{"compound": "stannite Cu₂CdSiTe₄", "system": "+1.5% biaxial strain in the (001) plane, other dimensions held", "method": "B3LYP+SOC", "remark": "without LO-TO splitting", "ω_max(Γ) [1/cm]": 329}
{"compound": "KNaO", "space_group": "Cmce", "method": "MACE-MPA-0 (machine-learned potential)", "remark": "without LO-TO splitting", "ω_max(Γ) [1/cm]": 361}
{"compound": "C₂BiO₃", "space_group": "C2/m, #12", "system": "-2.4% biaxial strain in the (100) plane, other dimensions held", "method": "HSE06+D3", "remark": "without LO-TO splitting", "ω_max(Γ) [1/cm]": 1909}
{"compound": "SnGe6Si", "space_group": "P3m1", "method": "GFN1-xTB (tight binding)", "remark": "without LO-TO splitting", "ω_max(Γ) [1/cm]": 312}
{"compound": "Zr3C2Si", "space_group": "P63/mmc", "method": "HSE03", "remark": "without LO-TO splitting", "ω_max(Γ) [1/cm]": 621}
{"compound": "Au₂AgSn", "space_group": "P4/mmm, #123", "method": "MACE-MPA-0 (machine-learned potential)", "remark": "without LO-TO splitting", "ω_max(Γ) [1/cm]": 141}
{"compound": "Sr₂CuCoSi₂", "space_group": "P4̄m2, #115", "method": "GGA-PBEsol", "remark": "without LO-TO splitting", "ω_max(Γ) [1/cm]": 360}
{"compound": "Ba₂ScTaO₆", "space_group": "C2/m, #12", "method": "GGA-PBEsol", "remark": "without LO-TO splitting", "ω_max(Γ) [1/cm]": 813}
{"compound": "CdAl₃N", "space_group": "Pm3̄m, #221", "system": "on the lattice of CdSc3N", "method": "r²SCAN", "remark": "without LO-TO splitting", "ω_max(Γ) [1/cm]": 147}
{"compound": "PtCu3", "space_group": "C2/m", "method": "HSE", "remark": "without LO-TO splitting", "ω_max(Γ) [1/cm]": 235}
{"compound": "ordered Mg₀.₆Zn₀.₂Cd₀.₂", "space_group": "Imm2, #44", "method": "HSEsol", "remark": "without LO-TO splitting", "ω_max(Γ) [1/cm]": 283}
{"compound": "TiNiPd₂", "space_group": "P4/mmm, #123", "system": "at 9 GPa", "method": "PET-OMat-S (machine-learned potential)", "remark": "without LO-TO splitting", "ω_max(Γ) [1/cm]": 247}
{"compound": "Rh₃PtGa₂", "space_group": "P2/m, #10", "system": "+3% biaxial strain in the (001) plane", "method": "r²SCAN", "remark": "without LO-TO splitting", "ω_max(Γ) [1/cm]": 244}
{"compound": "Fe3GaAl2", "space_group": "P4/mmm", "system": "-3.6% biaxial strain in the (001) plane", "method": "GGA-PBEsol", "remark": "without LO-TO splitting", "ω_max(Γ) [1/cm]": 366}
{"compound": "Al5P3As2", "space_group": "R3m", "system": "-2.4% biaxial strain in the (0001) plane", "method": "r²SCAN", "remark": "without LO-TO splitting", "ω_max(Γ) [1/cm]": 485}
{"compound": "ordered CdS₀.₇₅Se₀.₂₅", "space_group": "Cm, #8", "method": "r²SCAN", "remark": "without LO-TO splitting", "ω_max(Γ) [1/cm]": 288}
{"compound": "Ga2B4As3Sb3", "space_group": "P3m1", "system": "+2% biaxial strain in the (0001) plane", "method": "GGA-PBEsol", "remark": "without LO-TO splitting", "ω_max(Γ) [1/cm]": 638}
{"compound": "Ga₂Al₂PSb₃", "space_group": "Cm, #8", "method": "GGA-PBEsol", "remark": "without LO-TO splitting", "ω_max(Γ) [1/cm]": 359}
{"compound": "TiS", "space_group": "P63/mmc", "system": "-2.4% uniaxial strain along [1-100]", "method": "PET-MAD-S 1.6 (machine-learned potential)", "remark": "without LO-TO splitting", "ω_max(Γ) [1/cm]": 335}
{"compound": "In₃GaAs₂Sb₂", "space_group": "C2/m, #12", "method": "PET-OMat-S (machine-learned potential)", "remark": "without LO-TO splitting", "ω_max(Γ) [1/cm]": 151}
{"compound": "SnGe₂SiO₈", "space_group": "Cmmm, #65", "method": "r²SCAN", "remark": "without LO-TO splitting", "ω_max(Γ) [1/cm]": 867}
{"compound": "B₃AlP₂Sb₂", "space_group": "P3m1, #156", "method": "HSE", "remark": "without LO-TO splitting", "ω_max(Γ) [1/cm]": 717}
{"compound": "LaPtNAs", "space_group": "P4/nmm", "method": "GGA-PBEsol", "remark": "without LO-TO splitting", "ω_max(Γ) [1/cm]": 654}
{"compound": "AuI", "space_group": "Cmme, #67", "method": "rVV10", "remark": "without LO-TO splitting", "ω_max(Γ) [1/cm]": 185}